* Zr$_4$Ni$_8$AlGaSb$_2$ (No. 12): optPBE-vdW (remark: doubtful: it includes the strain energy of another functional's geometry) alloy formation enthalpy from the P-3m1 parent compounds Zr$_2$Ni$_4$GaSb and Zr$_2$Ni$_4$AlSb -0.311 meV atom⁻¹